Crystal & Space group & Theory & Result \\
\hline
Co2P2O7·2H2O & P21/c & DFT-HSE06 & calculated direct gap Eg^dir 4.88 eV \\
EuMg2OsH8 & P-3m1, No. 164 & DFT-HSE06 & calculated direct gap Eg^dir 2.47 eV \\
FrTl2NbS4 & I-42m, No. 121 & DFT-HSE06 & calculated direct gap Eg^dir 3.24 eV; calculated Eg (with SOC) 3.03 eV; calculated lowest direct bandgap including spin-orbit interaction 3.11 eV \\
C13H14Co & Pc, No. 7 & DFT-HSE06 & calculated direct gap Eg^dir 2.36 eV \\